We ran r²SCAN+rVV10 on the reaction O-H* + ZnEt2 → O-ZnEt* + C2H6 (first ligand exchange) on hydroxylated m-ZrO2(-111) (2.3 terminal OH, 2.3 bridging OH and 2.3 H2O per nm²) (lateral cell area of 1.33 nm²) (remark: other bonds change too) and found that its TS distance between the H and C atoms that become bonded is 1.45 Å, its TS distance between the Zn and O atoms that become bonded is 2.05 Å, its R(O-H) in the transition-state geometry, bond broken is 1.21 Å, its R(Zn-C) in the transition-state geometry, bond broken is 2.13 Å and its lower bound on the imaginary vibrational wavenumber of the transition state is 989 cm⁻¹. We ran RPBE on hexagonal CdS (space group No. 186) (wurtzite phase, under uniaxial tensile stress in the [10-10] direction) and found that its true stress σ at a tensile strain of 15% is 6.39 GPa, its true stress σ at a tensile strain of 15.7% is 6.41 GPa, its true stress σ at a tensile strain of 16.2% is 6.36 GPa, its true stress σ at a tensile strain of 16.9% is 6.22 GPa and its true stress σ at a tensile strain of 17.5% is 5.48 GPa. When an O atom (bonded to 1 In and 3 Zn; 3.09 Å from the defect) at an O vacancy (charge 0; the missing O was bonded to 1 In and 3 Zn; nearest metals Zn at 1.5 Å, Zn at 1.6 Å, Zn at 1.6 Å, In at 2.4 Å and Zn at 3.6 Å) in amorphous In-Ga-Zn-O (In:Ga:Zn = 1:1:4) is calculated with HSE06 on r²SCAN geometries (remark: such values missed their lab check; a learned potential made the glass), the ¹⁷O QCC (C_Q) is 1.16 MHz. When Ti on Al's site next to Zr on Al's site in wurtzite AlN (space group P63mc) (in its lowest form at each charge) is calculated with r²SCAN (remark: the spin is unsure; not checked against measurements), the lowest eigenvalue of the elastic dipole tensor in charge state -1, with the Fermi level at the VBM (positive for lattice expansion) is 1.9 eV, the elastic dipole tensor, middle principal component, q = -1, EF at VBM, positive if the defect expands the lattice is 27.5 eV and the highest elastic dipole principal value for the defect with charge -1, Fermi level at the top of the valence band (expansion positive) is 29.8 eV. We ran r²SCAN on grain boundary diffusion of Nb along the Σ5 (210)[001] symmetric tilt grain boundary in fcc Ir (remark: this method missed its lab check) and found that its E_seg relative to the most stable bulk Ir site (negative = bound) is -0.20 eV. When polar o-Hf0.5Zr0.5O2 co-doped on the cation sublattice with Al (6.25%) and Ta (6.25%) ((001) film biaxially strained by 0%, one Hf14Zr14Al2Ta2O64 SQS, P reversal in 32 f.u., lowest path found, path unconstrained) is calculated with HSE06 on r²SCAN+rVV10 geometries (remark: not checked against measurements), the transition-state energy for polarization switching, relative to the initial polar state is 25.6 meV per formula unit. We ran RPA@PBEsol//r²SCAN+rVV10 on the reaction HF(g) → HF(surface, split or whole) on rearranged form of bare β-Si3N4(0001), after adsorbing 2.7 HF per nm² (1.50 nm² cell) (remark: not checked against measurements; a rebuilt layer, which a real surface needn't reach; its edge-sharing tetrahedra may be unusually reactive) and found that its average reaction energy from zero to this coverage is -3.98 eV. We ran PBEsol ΔSCF on r²SCAN geometries on Lu on Hf's site next to S on O's site in monoclinic HfO2 (space group P21/c) (charge +1, on the O site with 3 Hf at 2.04 to 2.14 Å, atom: O with 1 S at 1.72 Å, 2 Hf at 2.14 to 2.49 Å and 1 Lu at 2.21 Å, 1.7 Å from the defect) (remark: such values missed their lab check) and found that its O 1s binding energy shift with respect to the corresponding site in the pristine bulk is 1.91 eV and its O 1s binding energy minus its site-averaged value in the defect-free lattice is 1.67 eV. When a Zn atom (bonded to 4 O; 2.79 Å from the defect) at interstitial H (charge +1; as a hydroxyl; nearest metals Zn at 2.2 Å, Zn at 2.5 Å, In at 2.7 Å, In at 2.8 Å and Zn at 2.8 Å) in amorphous In-Zn oxide (In:Zn = 1:3) is calculated with r²SCAN (remark: such values missed their lab check; a learned potential made the glass), the ⁶⁷Zn quadrupolar coupling constant C_Q is -16.1 MHz and the ηQ is 0.84. When solid Fe(C10H14O2)(CO)3 (C10H14O2 has SMILES CC(=O)OC1=CC(C)(C)CC=C1) (molecular solid, space group: P-1, formula units per primitive cell: 2) is calculated with rev-vdW-DF2, the mean bond length ⟨d(Fe–C)⟩ is 1.950 Å, the shortest intermolecular oxygen–carbon contact distance is 2.99 Å, the shortest intermolecular carbon–hydrogen contact distance is 2.69 Å, the shortest intermolecular oxygen–hydrogen contact distance is 2.44 Å and the shortest intermolecular iron–carbon contact distance is 4.23 Å. When the deposition of solid Rh from one Rh(CH2CHCH2)3(g) and 17/2 O3(g), releasing 9 CO2(g) and 15/2 H2O(g) is calculated with ωB97M(2) with measured sublimation enthalpies (remark: the same calculation in ωB97M-V missed its lab check), the enthalpy change of the reaction at 298 K is -72.56 eV. We ran DD-r²SCAN on a Ga vacancy adjacent to a Zr substitutional on Ga in beta-Ga2O3 (ground-state structure at each charge state q) (remark: the supercell may bias an open shell's anisotropy; not checked against measurements) and found that its lowest principal value of the force dipole tensor at defect charge q = 0 (positive when it dilates the crystal) is 2.0 eV, its intermediate eigenvalue of the elastic dipole tensor in charge state 0 (positive for lattice expansion) is 4.3 eV and its P1 in the 0 charge state (elastic dipole principal values ordered P1 ≥ P2 ≥ P3, positive for dilatation of the crystal) is 12.1 eV. We ran LDA on polar o-ZrO2 co-doped on the cation sublattice with Sr (6.25%) and Mo (6.25%) (mechanically free, single SQS configuration Zr28Sr2Mo2O64, uniform polarization flip, spacer layers turn polar and polar layers turn into spacers) (remark: not checked against measurements) and found that its transition-state energy for polarization switching, relative to the initial polar state is 20.0 meV per formula unit, its E_reversed − E_initial (dopants fixed in place) is -4.9 meV per formula unit and its Ps along c (ΔP/2) is 55.1 μC/cm². We ran r²SCAN+rVV10 on a free-standing (11-20) film of 12 cation layers cut from hexagonal (P-3m1) La2O3 (indexed on a 3.9 × 3.9 × 6.1 Å cell, bare) (remark: this method missed its lab check) and found that its (d_1,2 − d_bulk)/d_bulk for cation planes numbered from the surface (mean over both sides of the slab) is -5.3 %, its (d_2,3 − d_bulk)/d_bulk for cation planes numbered from the surface (mean over both sides of the slab) is 2.5 %, its (d_3,4 − d_bulk)/d_bulk for cation planes numbered from the surface (mean over both sides of the slab) is -0.5 %, its (d_4,5 − d_bulk)/d_bulk for cation planes numbered from the surface (mean over both sides of the slab) is 0.3 %, its (d_5,6 − d_bulk)/d_bulk for cation planes numbered from the surface (mean over both sides of the slab) is -0.2 % and its (d_6,7 − d_bulk)/d_bulk for cation planes numbered from the surface (mean over both sides of the slab) is 0.1 %. When an O atom (bonded to 1 In and 2 Ga; 3.21 Å from the defect) at an O vacancy with one H 2.6 Å away (charge -1; as H on metal; the missing O was bonded to 3 In; the metals nearest to the vacant site are In at 1.5 Å, In at 2.0 Å, In at 2.3 Å, Ga at 3.1 Å and Zn at 3.2 Å) in amorphous In-Ga-Zn-O (In:Ga:Zn = 2:3:1) is calculated with r²SCAN (remark: not checked against measurements; a learned potential made the glass; metals trap two of the electrons, and in HSE06 such forms are almost never as stable as charge +1; without the cell's charged background, about 0.2 eV higher per unit of positive charge; with the core hole its sign may differ), the initial-state oxygen 1s core-electron binding energy minus its mean value in the film without defects is -0.08 eV and the initial-state contribution to the O 1s binding energy shift, referenced to the same atom with no defect present is 0.06 eV. We ran rev-vdW-DF2 on the reaction Ru(CH3)Cp(CO)2* → Ru(CH3)(CO)2* + (Cp)* on Ru(0001) precovered with 10.1 O per nm² (lateral cell area: 1.59 nm²) (remark: this method missed its lab check on clean surfaces' barriers; DFT didn't follow the whole path; the clean surface's value is doubtful; it binds differently on the clean surface) and found that its difference in gas-referenced transition-state energy between the covered and clean surfaces (covered − clean) is 3.08 eV. We ran rev-vdW-DF2//r²SCAN+rVV10 on the etch step (*O)2SiF2 + Cl2(g) → (*O)SiClF2 + *OCl (Cl2 breaking the Si-O back bond; once the site has reacted with 1 HF) on amorphous SiO2 with 1.4 free OH per nm² (at the Si that starts bonded to F at 1.58, F at 1.58, O at 1.59 and O at 1.61 Å, whose 1.61 Å bond breaks, 1.45 nm² cell) (remark: r2SCAN+rVV10 missed its lab check on barriers; a lower path may exist; one patch of a glass that a learned potential made; one site of one small amorphous model; other bonds change too; the surface is metastable, as it has a lower form) and found that its E(TS) − E(adsorbed reactants) is 2.53 eV, its ETS (relative to separated reactants) is 2.18 eV, its reverse barrier is 1.72 eV and its overall energy barrier (largest rise from any state to a later one) is 2.53 eV. When (Al, H)-codoped Pbcn HfO2 with 6.25% of the cations replaced by Al and 3.12% of the anions by H (fully relaxed, single Hf30Al2O62H2 SQS) is calculated with r²SCAN (remark: not checked against measurements), the relative energy with respect to the ferroelectric Pca2_1 phase is 17.9 meV per formula unit. We ran LAK ΔSCF on r²SCAN geometries on a Zn atom (with a share of the trapped electrons; neighbours O at 1.90, 2.10 and 2.14 Å; nearest metal Zn at 2.44 Å; 2.01 Å from the defect) at an O vacancy (charge 0; the missing O was bonded to 1 In and 3 Zn; nearest metals Zn at 1.5 Å, Zn at 2.0 Å, Zn at 2.4 Å, In at 2.5 Å and Zn at 3.1 Å) in amorphous In-Zn mixed oxide with a molar In-to-Zn ratio of 1:5 (remark: not checked against measurements; a learned potential made the glass) and found that its Zn 2p core-level shift (CLS) from the mean Zn binding energy in the pristine film is -0.06 eV. When the reaction Si-O + HBr → Si-Br + H-O of one molecule with one Si-O bond in amorphous SiO2 network averaging 1/6 OH group per Si atom (model stoichiometry Si36O75H6) (a single typical 1.61 Å bond between the attacked Si (bound to 4 O) and the leaving O (bound to 2 Si, bond angle 156°)) is calculated with r²SCAN+rVV10 (remark: the glass is a bond-switching model), the zero-point contribution to the precursor-state energy (referenced to the gas-phase molecule and pristine glass) is 0.05 eV, the transition-state ΔZPE with respect to the free molecule and the bare glass is 0.08 eV and the change in zero-point energy on reaction (from the free molecule and the empty glass) is 0.13 eV. When the reaction Co(iPr-amd)2* → Co(CH3CH(CH3)NC(CH2)NCH(CH3)CH3)(iPr-amd)* + H* on Si-terminated CoSi2(111) precovered with 6.1 Co per nm² (1.49 nm² cell, iPr-amd: N,N'-diisopropylacetamidinate) is calculated with harmonic transition-state theory on r²SCAN+rVV10//rev-vdW-DF2 (remark: the same calculation in rev-vdW-DF2 missed its lab check on clean surfaces' barriers; the program warned about an electronic state; may include the slab's own magnetism; may be too fast, as any rise to the separated fragments isn't counted; may be bound too weakly, as this method favours another spin), the log10(k1/s⁻¹), forward step, T = 200 °C is 4.0, the log10(k1/s⁻¹), forward step, T = 300 °C is 5.3 and the log10(k1/s⁻¹), forward step, T = 400 °C is 6.2. We ran harmonic transition-state theory on RPBE//rev-vdW-DF2 on Cl loss from AlCl3* to give AlCl2* and Cl* on the Al-terminated (110) facet of Al3Ti already carrying 15.0 F adatoms per nm² (lateral cell area: 1.4 nm²) (remark: the saddle has no imaginary mode on a rigid slab; the surface itself rearranges; counts from the reactant's rearranged layer; may include a further rebuilding of the surface; any barrier to entering the layer is left out; may be too fast, as any rise to the separated fragments isn't counted) and found that its base-10 logarithm of the reaction probability per incident gas molecule at 300 °C, if not blocked by the layer is -6.0. We ran rev-vdW-DF2 on the band of the rock of CH3 bonded to C (mixed with the bend of OH bonded to two Al; 5 modes per cell) at the reacting site after the step Ru(dmbd)(CO)3 → Ru(dmbd)(CO)2* + CO (dmbd = 2,3-dimethylbutadiene) on OH-terminated α-Al2O3(0001) with 15.3 bridging OH nm⁻² (A_cell = 1.4 nm²) (remark: not checked against measurements; the product may have lower forms) and found that its IR intensity per cell from the dynamic dipole normal to the surface is 26 km/mol. We ran HSE06 ΔSCF on r²SCAN+rVV10 geometries on a C atom (bonded to H, O and C, and to N of the surface) of intact adsorbed butanal on amorphous Si2N2O with 1.7 NH2, 3.4 OH and 3.4 NH per nm² (coverage 0.85 per nm²) (remark: its lab check passed, but had no case like this; one small patch, and a learned potential made the glass; the surface is metastable, as it has a lower form) and found that its C 1s binding energy (referenced to the vacuum level of the adsorbate-free surface, calibrated to one measured line) is 292.57 eV.